Cu(111)/Si-terminated 3C-SiC(111) coincidence interface containing Ga, solute at an Cu site, 1.2 Å from the interface plane, 0.72 nm² of interface per solute atom, matching 13:9 surface unit cells, rotated 13.9°, SiC at -1.4% and -1.4% strain by DFT (r2SCAN) (remark: not checked against measurements; an idealized interface, with no sites tried inside the SiC) => segregation energy ΔE_seg from a bulk Cu substitutional site (negative if bound) -0.06 eV
Hf at the Σ17 (410)[001] symmetric tilt grain boundary in fcc Cu, one solute atom per 0.79 nm² by DFT (PBEsol) (remark: the same calculation in r2SCAN missed its lab check) => segregation energy at the most stable site, relative to a substitutional site in bulk Cu (negative = favorable segregation) -1.57 eV
gold at the coincidence-lattice interface of copper (111) with the oxygen-terminated (0001) face of α-quartz SiO2, A = 0.66 nm² per solute, coincidence lattice of 4:1 surface meshes, azimuthal rotation 0°, SiO2 strained by 2.8% and 2.8% by DFT (PBEsol) (remark: not checked against measurements; an idealized interface, with no sites tried inside the SiO2) => segregation energy at the most stable site, relative to a substitutional site in bulk Cu (negative = favorable segregation) -0.16 eV
interfacial Cl in the Cu(111)/Al2O3(0001) coincidence interface (alpha polymorph of Al2O3, O-terminated), substitution at the most open Cu site, coverage one solute per 0.72 nm², 13 and 4 surface cells matched, relative rotation 13.9°, Al2O3 strained -4.2% and -4.2% by DFT (r2SCAN) (remark: not checked against measurements; an idealized interface, with no sites tried inside the Al2O3; the host has moments that may be an artifact) => segregation energy ΔE_seg from a bulk Cu substitutional site (negative if bound) -0.73 eV
W at the coincidence-site interface formed by joining Cu(111) to Ru(0001), one solute per 0.72 nm² of interface, lattice-matched at 13:12 surface cells with a 16.1° twist, mismatch strain of -2.7% and -2.7% taken up by Ru by DFT (PBEsol) (remark: not checked against measurements; an idealized interface, with no sites tried inside the Ru) => segregation energy at the most stable site, relative to a substitutional site in bulk Cu (negative = favorable segregation) -1.33 eV
Ti at the coincidence interface of Cu(111) with Ta-terminated rock-salt TaN(111), substituting on the most compressed Cu site, one solute atom per 0.72 nm², matched at 13:9 surface cells, rotated by 13.9°, TaN strained by -2.3% and -2.3% by DFT (r2SCAN) (remark: not checked against measurements; an idealized interface, with no sites tried inside the TaN; the partner has distorted) => segregation energy ΔE_seg from a bulk Cu substitutional site (negative if bound) 0.03 eV
Br at the coincidence interface of Cu(111) with bcc Ta(110), one solute atom per 0.78 nm², matched at 14:10 surface cells, rotated by 10.2°, Ta strained by 3.1% and -2.7% by DFT (r2SCAN) (remark: not checked against measurements; an idealized interface, with no sites tried inside the Ta) => segregation energy at the most stable site, relative to a substitutional site in bulk Cu (negative = favorable segregation) -0.79 eV
As at the Cu/TiN coincidence phase boundary with (111) planes facing each other and N-terminated TiN, A = 0.66 nm² per solute, coincidence lattice of 4:3 surface meshes, azimuthal rotation 30°, TiN strained by -2.4% and -2.4% by DFT (r2SCAN) (remark: not checked against measurements; an idealized interface, with no sites tried inside the TiN) => segregation energy at the most stable site, relative to a substitutional site in bulk Cu (negative = favorable segregation) 0.12 eV